| Crystal | Symmetry | Case | Functional | Remark | Result |
|---|---|---|---|---|---|
| Si(100)-(2×1), with one F on each dimer atom | - | N atom (bonded to 2 C and Ta; one of 4 alike) of intact adsorbed Ta(NMe2)5, coverage 0.85 per nm² | r2SCAN on r2SCAN+rVV10 geometries | at best metastable, as a reacted form is lower | Bader effective charge of nitrogen in the ground state -1.24 e; Bader charge on N in the core-hole state, including the charge of the hole -1.18 e; ΔN_Bader of the adsorbate (core-hole state minus ground state, overestimates charge transfer) 0.12; initial-state N 1s CLS range over like atoms (max − min) 0.64 eV |
| Ge(100)(2×1) with 0.5 ML OH and 0.5 ML H paired on each dimer, with OH confined to one side of the row | - | N atom (in C4H13N2Si; bonded to 2 C and Si; accepting an H bond from O) of the adsorbed product of the step O-H* + SiH(NMe2)3 → O-SiH(NMe2)2* + HNMe2, surface concentration Γ = 0.78 nm⁻² | r2SCAN on r2SCAN+rVV10 geometries | the product may have lower forms | Bader effective charge of nitrogen in the ground state -1.55 e; Bader charge on N in the core-hole state, including the charge of the hole -1.33 e; ΔN_Bader of the adsorbate (core-hole state minus ground state, overestimates charge transfer) 0.14 |
| H-covered Ru(0001) (θ = 1 ML, fcc sites) | - | N atom (in C8H23N2Si; bonded to 2 C and Si) of reacted SiH2(NEt2)2 (turned into C8H23N2Si (with H from the slab, on Ru)), surface concentration Γ = 0.63 nm⁻² | r2SCAN on r2SCAN+rVV10 geometries | other products may be lower | Bader effective charge of nitrogen in the ground state -1.56 e; Bader charge on N in the core-hole state, including the charge of the hole -1.33 e; ΔN_Bader of the adsorbate (core-hole state minus ground state, overestimates charge transfer) 0.51 |
| hydroxyl-covered α-Al2O3(0001) bearing 5.1 bridging and 5.1 terminal OH per nm² | - | N atom (bonded to 2 H and C, and to Al of the surface; donating an H bond to O) of intact adsorbed aniline, surface concentration Γ = 0.73 nm⁻² | r2SCAN on r2SCAN+rVV10 geometries | at best metastable, as a reacted form is lower; a bond of the surface opens | Bader effective charge of nitrogen in the ground state -1.36 e; Bader charge on N in the core-hole state, including the charge of the hole -1.30 e; ΔN_Bader of the adsorbate (core-hole state minus ground state, overestimates charge transfer) 0.14 |
| bare In0.5Ga0.5As(110) | - | N atom (in F2N; bonded to 2 F, and to As of the surface) of reacted NF3 (split into F2N (on As) and F (on Ga and In)), coverage 0.69 per nm² | r2SCAN on r2SCAN+rVV10 geometries | the alloy is an ordered stand-in; other products may be lower; less sure, as electrons probably drifted into a level that the hole pulls down | Bader charge on N in the core-hole state, including the charge of the hole 0.05 e; ΔN_Bader of the adsorbate (core-hole state minus ground state, overestimates charge transfer) 0.62 |
| surface-hydroxylated m-HfO2(-111) (2.3 OH_t and 2.3 OH_br per nm²) | - | N atom (in C4H12N2Sn; bonded to 2 C and Sn) of the adsorbed product of the step O-H* + O-Sn(NMe2)3* → (O)2Sn(NMe2)2* + HNMe2 (earlier: Sn(NMe2)4 binds at O-H and loses NMe2 as HNMe2), surface concentration Γ = 0.76 nm⁻² | r2SCAN on r2SCAN+rVV10 geometries | the product may have lower forms | Bader effective charge of nitrogen in the ground state -1.25 e; Bader charge on N in the core-hole state, including the charge of the hole -1.17 e; ΔN_Bader of the adsorbate (core-hole state minus ground state, overestimates charge transfer) 0.22 |
| clean Cu(111) | - | N atom (in C4H12N2Ti; bonded to 2 C and Ti; one of 2 alike) of the adsorbed product of the step Ti(NMe2)3* → Ti(NMe2)2* + NMe2* (earlier: Ti(NMe2)4 dissociates at its bond to NMe2), surface concentration Γ = 1.14 nm⁻² | r2SCAN on r2SCAN+rVV10 geometries | the product may have lower forms; the hole is probably overscreened in this small cell | Bader charge on N in the core-hole state, including the charge of the hole -1.19 e; ΔN_Bader of the adsorbate (core-hole state minus ground state, overestimates charge transfer) 0.81 |
| hydroxylated anatase TiO2(001), with 4.7 terminal OH per nm² | - | N atom (in C7H20NSi, which has no bond to the surface; bonded to H, 2 C and Si; donating an H bond to O) of reacted SiMe3(NEt2) (turned into C7H20NSi (with H from the slab, with no bond to the surface)), coverage 0.78 per nm² | r2SCAN on r2SCAN+rVV10 geometries | the real surface's full reconstruction is left out; other products may be lower | Bader effective charge of nitrogen in the ground state -1.44 e; Bader charge on N in the core-hole state, including the charge of the hole -1.33 e; ΔN_Bader of the adsorbate (core-hole state minus ground state, overestimates charge transfer) 0.11 |
| SiO2(101) (α-cristobalite, single SiOH: 4.9 nm⁻²) | - | N atom (in C4H12NO3Si; bonded to 2 C and Si; accepting an H bond from O) of the adsorbed product of the step O-SiMe2(NMe2)* + O3 → O-SiMe(NMe2)(OOOMe)* (earlier: SiMe2(NMe2)2 binds at O-H and loses NMe2 as HNMe2), surface concentration Γ = 0.61 nm⁻² | r2SCAN on r2SCAN+rVV10 geometries | the product may have lower forms | Bader effective charge of nitrogen in the ground state -1.51 e; Bader charge on N in the core-hole state, including the charge of the hole -1.32 e; ΔN_Bader of the adsorbate (core-hole state minus ground state, overestimates charge transfer) 0.13 |
| orthorhombic Si2N2O | Cmc21, no. 36 | sinoite-type, axes ordered c < b < a | r²SCAN | - | net Bader charge of N on the site with 3 Si nearest neighbors -2.33 e; Si Bader charge (1 O, 3 N coordination) 3.16 e; net Bader charge of O on the site with 2 Si nearest neighbors -1.65 e |
| hydroxylated monoclinic ZrO2 (-111) facet with 4.5 μ-OH groups per nm² | - | N atom (in C4H12HfN2; bonded to 2 C and Hf, and to Zr of the surface) of the adsorbed product of the step O-H* + O-Hf(NMe2)3* → (O)2Hf(NMe2)2* + HNMe2 (earlier: Hf(NMe2)4 binds at O-H and loses NMe2 as HNMe2), surface concentration Γ = 0.75 nm⁻² | r2SCAN on r2SCAN+rVV10 geometries | the product may have lower forms | Bader effective charge of nitrogen in the ground state -1.29 e; Bader charge on N in the core-hole state, including the charge of the hole -1.21 e; ΔN_Bader of the adsorbate (core-hole state minus ground state, overestimates charge transfer) 0.26 |
| wurtzite GaN | P63mc | Be on Ga's site next to interstitial H, charge 0 | r²SCAN | - | mean Bader charge on the 3 N atoms in the lower-valued of 2 groups at 1.9 Å from the defect centre -1.79 e; q_Bader(N) for one atom 1.9 Å from the defect center (higher of 2 distinct values at this distance) -1.47 e; 3-atom average of the Ga net atomic charge (Bader) at 3.0 Å from the defect center 1.62 e; 3-atom average of the Ga net atomic charge (Bader) at 3.1 Å from the defect center 1.61 e; 3-atom average of the Ga net atomic charge (Bader) at 3.4 Å from the defect center 1.60 e; Bader partial charge q on one nitrogen atom lying 3.5 Å from the defect center -1.64 e |